* 1L-HfSe2 on a TiC(100) electrode: r²SCAN+rVV10 unrelaxed work of separation 0.402 J/m², spacing 3.16 Å, work function of the contact 4.70 eV, change of vacuum level on adding the sheet 0.286 eV
* 1L-WSe2 on a Ru(0001) electrode: r²SCAN+rVV10 unrelaxed work of separation 1.29 J/m², spacing 2.45 Å, work function of the contact 5.08 eV, change of vacuum level on adding the sheet -0.785 eV
* monolayer SnS on Ta(111): r²SCAN+rVV10 (remark: the sheet didn't stay whole) unrelaxed work of separation 5.35 J/m², spacing 1.52 Å, work function of the contact 3.92 eV, change of vacuum level on adding the sheet 0.558 eV
* 1L-InSe on a Bi(01-12) electrode: r²SCAN+rVV10 unrelaxed work of separation 0.284 J/m², spacing 3.56 Å, work function of the contact 4.11 eV, change of vacuum level on adding the sheet 0.138 eV
* monolayer SnSe on W(111): r²SCAN+rVV10 (remark: the sheet didn't stay whole) unrelaxed work of separation 4.01 J/m², spacing 1.71 Å, work function of the contact 4.23 eV, change of vacuum level on adding the sheet 0.294 eV
* 1L-phosphorene on an AuIn2(111) electrode: r²SCAN+rVV10 unrelaxed work of separation 0.589 J/m², spacing 2.73 Å, work function of the contact 4.23 eV, change of vacuum level on adding the sheet 0.187 eV
* 1L-InSe on an AuIn2(111) electrode: r²SCAN+rVV10 unrelaxed work of separation 0.357 J/m², spacing 2.86 Å, work function of the contact 4.21 eV, change of vacuum level on adding the sheet 0.0963 eV
* 1L-MoTe2 on an Ir(100) electrode: r²SCAN+rVV10 unrelaxed work of separation 1.78 J/m², spacing 2.44 Å, work function of the contact 5.75 eV, change of vacuum level on adding the sheet -1.38 eV
* 1L-TiS3 on a Ta(110) electrode: r²SCAN+rVV10 (remark: the sheet didn't stay whole) unrelaxed work of separation 6.54 J/m², spacing 1.90 Å, work function of the contact 4.99 eV, change of vacuum level on adding the sheet -0.185 eV
* monolayer ZrSe3 on Al(111): r²SCAN+rVV10 (remark: the sheet didn't stay whole) unrelaxed work of separation 1.10 J/m², spacing 2.67 Å, work function of the contact 4.06 eV, change of vacuum level on adding the sheet 0.835 eV
* 1L-ZrS3 on a Co(0001) electrode: r²SCAN+rVV10 (remark: the sheet didn't stay whole) unrelaxed work of separation 2.38 J/m², spacing 1.94 Å, work function of the contact 5.17 eV, change of vacuum level on adding the sheet -0.345 eV
* monolayer WSi2N4 on Ta(110): r²SCAN+rVV10 unrelaxed work of separation 0.360 J/m², spacing 3.66 Å, work function of the contact 4.95 eV, change of vacuum level on adding the sheet -0.835 eV